DFT results

Q: What does r2SCAN+rVV10 give for LiAgGaAlO4 (No. 7)?
A: The formation energy per atom is -2.14 eV per atom.

Task: estimate the r2SCAN result for ZrTiNb2O6N2 (P-1).
Answer: G 94 GPa and E-modulus 247 GPa

Q: What does r2SCAN, from the Fermi surface give for Ag3Au2In (No. 155)?
A: The average unscreened plasma frequency is 7.53 eV.

Task: estimate the r2SCAN, from the optical spectrum result for ScIr3B (No. 221).
Answer: free-carrier plasma energy 4.05 eV

Q: What does r2SCAN+rVV10 give for the (11-21) surface of PbHgSe2 (P3m1)?
A: The surface formation energy is 0.43 J m-2.

Q: What does r2SCAN give for Mg2Si5O12 (No. 46) (remark: without LO-TO splitting)?
A: The top zone-centre optical mode is 1273 cm^-1.

Q: What does r2SCAN give for Ir2Al3 (No. 71)?
A: The energy above the convex hull of competing phases is 51 meV per atom and the density of states at the Fermi level is 0.23 per eV per atom.

Q: What does r2SCAN give for the (100) surface of Sc3C4 (P4/m)?
A: The surface formation energy is 1.39 J m-2.

Q: What does r2SCAN+U give for TlMnO2 (No. 2)?
A: The G is 12 GPa and the E-modulus is 32 GPa.

Q: What does HSE06 give for Zr6TeS17 (Pm) (carriers: holes) (remark: or more)?
A: The maximum effective mass of holes over all directions with the HSE06 hybrid functional is 50 m_0.

Q: What does r2SCAN give for NaBi3 (No. 47)?
A: The minimum ħω_p over polarizations is 4.56 eV, the ratio of the two largest principal plasma energies (smaller/larger) is 0.55, the integrated solar absorptance A_sol of an optically flat surface is 24 %, the visible light transmittance of a film 10 nm thick is 25 %, the LSPR quality factor −ε′/ε″ (λ = 633 nm) is 0.81 and the reflectance at 633 nm is 73 %.

Q: What does r2SCAN+rVV10 give for Ba7(O2)8 (No. 139) (remark: the magnetic order is undecided)?
A: The magnetization M is 0.09 Bohr magnetons per atom.

Q: What does Boltzmann equation in r2SCAN give for Sc2WO6 (No. 136)?
A: The Wigner coherence term as a fraction of the total lattice thermal conductivity at room temperature (r2SCAN, Boltzmann transport) is 6.16 %, the κ_L,max/κ_L,min at room temperature (r2SCAN, BTE) is 1.09, the lattice contribution to the thermal conductivity along the least conducting axis at room temperature, calculated by solving the BTE with the r²SCAN functional is 9.58 W/m-K, the r2SCAN average phonon linewidth-to-frequency ratio at room temperature is 2.3 % and the direction-averaged lattice contribution to the thermal conductivity at room temperature from Boltzmann transport theory at the r2SCAN level is 10.15 W/m-K.

Q: What does Boltzmann equation in r2SCAN, with Hg's mass set to 300 give for Ru3IrHgSb9Te3 (No. 146) (temperature: 300, mass of: Hg, mass: 300.0)?
A: The Tr(κ_ph)/3 at room temperature from the phonon Boltzmann equation at the r2SCAN level, with one atomic species assigned a different mass is 4.84 W/m-K, the maximum directional κ_L at room temperature from the r2SCAN phonon Boltzmann transport equation with one element's mass modified is 5.07 W/m-K, the lowest directional κ_L at room temperature (r2SCAN, phonon BTE, mass of one element altered) is 4.73 W/m-K, the ratio of maximum to minimum directional lattice thermal conductivity at room temperature from the Boltzmann transport equation with r2SCAN and an altered atomic mass for one element is 1.07, the isotopically pure average lattice thermal conductivity at room temperature (r2SCAN, BTE, one element's mass changed) is 4.96 W/m-K and the mean fractional linewidth ⟨Γ/ω⟩ at room temperature from the phonon BTE (r2SCAN, one element assigned a different mass) is 0.44 %.

Task: estimate the r2SCAN result for NbTcN (P4/mmm).
Answer: formation energy per atom -0.73 eV per atom

Task: estimate the r2SCAN with independent particles and r2SCANh's gap, at long wavelengths result for Mg3CdZn4Si6As12S2 (P1) (gap: own, wavelength: 589, thickness: 500).
Answer: index of refraction n(λ → ∞) at the independent-particle level 2.91 and IPA birefringence Δn(0) in the static limit 0.036

Q: What does r2SCAN give for Sc3Ti4Ge2N10 (No. 164)?
A: The formation energy per atom is -1.54 eV per atom.

Task: estimate the r2SCAN+rVV10 result for Ag2SiSeS2 (No. 36).
Answer: atomic volume 22.1 Å3/atom

Q: What does isotropic Eliashberg theory in r2SCAN give for CaNiCuP2 (P4/nmm)?
A: The T_c obtained from the isotropic Eliashberg equations with the r²SCAN functional is 0.0 K.

Task: estimate the r2SCAN result for the (111) facet of ScMn2Co4Ga (No. 123).
Answer: work function φ 4.04 eV

Task: estimate the r2SCAN result for WOs3 (No. 194).
Answer: atomic volume 14.4 Å3/atom

Q: What does r2SCAN give for Li3Mg2In3 (No. 115)?
A: The calculated VBM–CBM gap is 0.00 eV.

Task: estimate the PBEsol against the same structure relaxed again result for rocksalt HfN (compare: structure).
Answer: ΔE (PBEsol) with respect to the trial's reported lower-lying structure 19 meV per atom

Q: What does r2SCAN give for Ho2ReH6 (No. 225)?
A: The mass per unit volume is 9.72 g cm⁻³ and the density of states at the Fermi level is 0.49 per eV per atom.